Computed values

At the TPSSh level, Cd-site Y in Cu2CdGeTe4 [I-42m] (1/4 substitution) shows a calculated maximum bandgap in the neighbourhood of the Fermi energy of 0.213 eV and a calculated occupied-unoccupied gap of 0.000 eV. According to DFT-r2SCAN, Bi-site Sb in RbLi2BiCl6 [R-3] (1/4 substitution) has a calculated maximum bandgap in the neighbourhood of the Fermi energy of 3.697 eV and a calculated occupied-unoccupied gap of 3.697 eV. At the r2SCAN+D3(BJ) level, Zr2Sn2SSe7 [P3m1] shows a calculated maximum bandgap in the neighbourhood of the Fermi energy of 0.610 eV and a calculated occupied-unoccupied gap of 0.610 eV. At the HSE12 level, O-site Se (next to 2 Ta) in pyrochlore Ca2Ta2O7 (1/28 substitution) shows a calculated maximum bandgap in the neighbourhood of the Fermi energy of 3.429 eV and a calculated occupied-unoccupied gap of 3.429 eV. At the DFT-HSE06 level, Te-site I (site 3 of 3) in CdZn3SeTe3 [R3m] (1/12 substitution) shows a calculated maximum bandgap in the neighbourhood of the Fermi energy of 1.753 eV and a calculated occupied-unoccupied gap of 0.000 eV. According to r2SCAN+D3(BJ)-ATM, Sn-site Sb (site 1 of 2) in CsRbMgSn [Amm2] (1/8 substitution) has a calculated maximum bandgap in the neighbourhood of the Fermi energy of 0.237 eV and a calculated occupied-unoccupied gap of 0.000 eV. At the r2SCAN0 level, Br-site Te in Cs2GeCl5Br [I4mm] (1/4 substitution) (remark: doubtful) shows a calculated maximum bandgap in the neighbourhood of the Fermi energy of 2.314 eV. At the DFT (LDA) level, a neutral vacant Na site in NaBe4As3 [R-3m] (32 atoms per supercell) shows a calculated maximum bandgap in the neighbourhood of the Fermi energy of 0.462 eV and a calculated occupied-unoccupied gap of 0.000 eV.